DFT results

We ran DFT-r2SCAN on C1 Ca2 Mn2 Si2 (space group C2/m) and found that its Ca-site Vzz is -0.63 ×10²¹ V/m², its η of the EFG at Ca is 0.94, its magnitude of the Ca quadrupole coupling constant is 0.617 MHz, its highest nuclear quadrupole resonance frequency of calcium is 0.120 MHz, its Mn-site Vzz is 2.03 ×10²¹ V/m² and its η of the EFG at Mn is 0.45.

When C9H12CuN4O4 (space group P-1) is calculated with r2SCAN+rVV10, the Cu-site Vzz is -10.9 ×10²¹ V/m², the η of the EFG at Cu is 0.08, the magnitude of the Cu quadrupole coupling constant is 57.8 MHz and the highest nuclear quadrupole resonance frequency of copper is 28.9 MHz.

When Hf1 K2 Pu1 S4 (space group P2/m) is calculated with DFT-r2SCAN, the Hf-site Vzz is -8.29 ×10²¹ V/m², the η of the EFG at Hf is 0.20, the magnitude of the Hf quadrupole coupling constant is 675 MHz and the highest nuclear quadrupole resonance frequency of hafnium is 144 MHz.

When Mo1 Ta4 Ti1 (space group C2/m) is calculated with DFT-r2SCAN, the Ti-site Vzz is 0.47 ×10²¹ V/m², the η of the EFG at Ti is 0.51, the magnitude of the Ti quadrupole coupling constant is 2.84 MHz, the highest nuclear quadrupole resonance frequency of titanium is 0.591 MHz, the Mo-site Vzz is 3.94 ×10²¹ V/m² and the η of the EFG at Mo is 0.12.

We ran DFT-r2SCAN on Cu1 Ni1 Pd1 Ti1 (space group I-4m2) and found that its Cu-site Vzz is -4.49 ×10²¹ V/m², its η of the EFG at Cu is 0.00, its magnitude of the Cu quadrupole coupling constant is 23.9 MHz and its highest nuclear quadrupole resonance frequency of copper is 11.9 MHz.

When Ga1 Mg5 (space group P-6m2) is calculated with DFT-r2SCAN, the Ga-site Vzz is -7.21 ×10²¹ V/m², the η of the EFG at Ga is 0.00, the magnitude of the Ga quadrupole coupling constant is 29.8 MHz and the highest nuclear quadrupole resonance frequency of gallium is 14.9 MHz.

When Ag4 Ba2 Ge3 In1 (space group P-4m2) is calculated with DFT-r2SCAN, the Ba-site Vzz is 3.54 ×10²¹ V/m², the η of the EFG at Ba is 0.63, the magnitude of the Ba quadrupole coupling constant is 20.2 MHz, the highest nuclear quadrupole resonance frequency of barium is 10.8 MHz, the In-site Vzz is -8.84 ×10²¹ V/m² and the η of the EFG at In is 0.00.

When Ag2 F4 O2 U1 (space group C2/m) is calculated with DFT-r2SCAN, the Ag-site Vzz is -5.54 ×10²¹ V/m², the η of the EFG at Ag is 0.03, the U-site Vzz is -93.1 ×10²¹ V/m², the η of the EFG at U is 0.51, the O-site Vzz is 2.59 ×10²¹ V/m² and the η of the EFG at O is 0.69.

We ran DFT-r2SCAN on SrZrCu4Al2 (space group P-6m2) and found that its Sr-site Vzz is -2.61 ×10²¹ V/m², its η of the EFG at Sr is 0.00, its magnitude of the Sr quadrupole coupling constant is 19.2 MHz, its highest nuclear quadrupole resonance frequency of strontium is 3.21 MHz, its Zr-site Vzz is -2.94 ×10²¹ V/m² and its η of the EFG at Zr is 0.00.

We ran DFT-r2SCAN on LaCo2SbN (space group Cmcm) and found that its N-site Vzz is -0.66 ×10²¹ V/m², its η of the EFG at N is 0.89, its magnitude of the N quadrupole coupling constant is 0.324 MHz and its highest nuclear quadrupole resonance frequency of nitrogen is 0.315 MHz.

When Sr2VO4 (space group P21/c) is calculated with r2SCAN+U, the V-site Vzz is -4.92 ×10²¹ V/m², the η of the EFG at V is 0.07, the magnitude of the V quadrupole coupling constant is 6.18 MHz and the highest nuclear quadrupole resonance frequency of vanadium is 1.32 MHz.

We ran r2SCAN+U on F5 Mn1 Yb1 (space group C2/c) and found that its Mn-site Vzz is 4.02 ×10²¹ V/m², its η of the EFG at Mn is 0.25, its magnitude of the Mn quadrupole coupling constant is 32.1 MHz and its highest nuclear quadrupole resonance frequency of manganese is 9.51 MHz.

When C15H14BrN3O4 (space group P21) is calculated with r2SCAN+rVV10, the Br-site Vzz is 6.08 ×10²¹ V/m², the η of the EFG at Br is 0.60, the magnitude of the Br quadrupole coupling constant is 45.4 MHz and the highest nuclear quadrupole resonance frequency of bromine is 24.0 MHz.

When C1 N1 O2 Y4 (space group I4/mmm) is calculated with DFT-r2SCAN, the C-site Vzz is 0.03 ×10²¹ V/m², the O-site Vzz is -1.48 ×10²¹ V/m², the η of the EFG at O is 0.00, the magnitude of the O quadrupole coupling constant is 0.917 MHz, the highest nuclear quadrupole resonance frequency of oxygen is 0.275 MHz and the N-site Vzz is 0.73 ×10²¹ V/m².

When Am1 Cu1 Ra1 S3 (space group Cmcm) is calculated with DFT-r2SCAN, the Ra-site Vzz is -7.07 ×10²¹ V/m², the η of the EFG at Ra is 0.88, the Cu-site Vzz is -1.83 ×10²¹ V/m², the η of the EFG at Cu is 0.24, the magnitude of the Cu quadrupole coupling constant is 9.72 MHz and the highest nuclear quadrupole resonance frequency of copper is 4.90 MHz.

We ran DFT-r2SCAN on Cr3GaCN (space group P-3m1) and found that its N-site Vzz is 0.23 ×10²¹ V/m², its η of the EFG at N is 0.84, its magnitude of the N quadrupole coupling constant is 0.112 MHz and its highest nuclear quadrupole resonance frequency of nitrogen is 0.107 MHz.

We ran DFT-r2SCAN on Cr1 Ru5 V4 (space group P4/mmm) and found that its Cr-site Vzz is 0.07 ×10²¹ V/m², its η of the EFG at Cr is 0.00, its magnitude of the Cr quadrupole coupling constant is 0.272 MHz and its highest nuclear quadrupole resonance frequency of chromium is 0.136 MHz.

When Hf1 P1 Ti3 (space group Pnma) is calculated with DFT-r2SCAN, the Hf-site Vzz is -4.84 ×10²¹ V/m², the η of the EFG at Hf is 0.87, the magnitude of the Hf quadrupole coupling constant is 394 MHz, the highest nuclear quadrupole resonance frequency of hafnium is 77.6 MHz, the P-site Vzz is 0.78 ×10²¹ V/m² and the η of the EFG at P is 0.84.

When Ga2 O1 Sr8 (space group C2/m) is calculated with r2SCAN+rVV10, the Ga-site Vzz is 1.82 ×10²¹ V/m², the η of the EFG at Ga is 0.69, the magnitude of the Ga quadrupole coupling constant is 7.52 MHz, the highest nuclear quadrupole resonance frequency of gallium is 4.05 MHz, the O-site Vzz is -3.69 ×10²¹ V/m² and the η of the EFG at O is 0.54.

When Ag1 Al1 Se2 (space group R-3m) is calculated with DFT-r2SCAN, the Ag-site Vzz is -19.5 ×10²¹ V/m², the η of the EFG at Ag is 0.00, the Al-site Vzz is 0.093 ×10²¹ V/m², the η of the EFG at Al is 0.00, the magnitude of the Al quadrupole coupling constant is 0.328 MHz and the highest nuclear quadrupole resonance frequency of aluminum is 0.098 MHz.

We ran DFT-r2SCAN on C3 Ta4 Zn1 (space group P63/mmc) and found that its Zn-site Vzz is -6.73 ×10²¹ V/m², its η of the EFG at Zn is 0.00, its magnitude of the Zn quadrupole coupling constant is 19.8 MHz and its highest nuclear quadrupole resonance frequency of zinc is 5.95 MHz.

We ran DFT-r2SCAN on Au2 In1 (space group Cmc21) and found that its In-site Vzz is -7.46 ×10²¹ V/m², its η of the EFG at In is 0.49, its magnitude of the In quadrupole coupling constant is 139 MHz and its highest nuclear quadrupole resonance frequency of indium is 22.8 MHz.

When Cr3 S2 Se2 (space group C2/m) is calculated with DFT-r2SCAN, the Se-site Vzz is -5.65 ×10²¹ V/m², the η of the EFG at Se is 0.27, the S-site Vzz is 2.23 ×10²¹ V/m², the η of the EFG at S is 0.14, the magnitude of the S quadrupole coupling constant is 3.74 MHz and the highest nuclear quadrupole resonance frequency of sulfur is 1.88 MHz.

We ran DFT-r2SCAN on Nb1 Pd1 Sn1 (space group P63/mmc) and found that its Nb-site Vzz is -17.1 ×10²¹ V/m², its η of the EFG at Nb is 0.00, its magnitude of the Nb quadrupole coupling constant is 132 MHz, its highest nuclear quadrupole resonance frequency of niobium is 22.0 MHz, its Pd-site Vzz is -3.43 ×10²¹ V/m² and its η of the EFG at Pd is 0.00.